Computed values

At the DFT-HSE06 level, RbRhS2 [R3m, #160] shows a calculated VBM–CBM gap of 2.24 eV.
Experimentally, AlN (P63mc) has a band gap of 6.1 eV (wurtzite, 0 K). According to DFT-PBEsol, wurtzite AlN [P6_3mc, #186] has a calculated VBM–CBM gap of 4.08 eV.